DFT results

PBEsol on HSE06 geometries predicts that the complex formed by a substitutional germanium impurity and a substitutional oxygen impurity in diamond (carbon) (charge +1, spin 1/2, about Cs symmetry, nucleus: C with 4 C at 1.53 to 1.55 Å, 2.32 Å from the atom with the most spin, mean of 2 alike) has an isotropic ¹³C hyperfine coupling a of 37.3 MHz, an axial ¹³C hyperfine coupling b (A∥ = a + 2b) of 5.04 MHz and a net spin on the atom (in its Voronoi cell) of 0.042 electrons.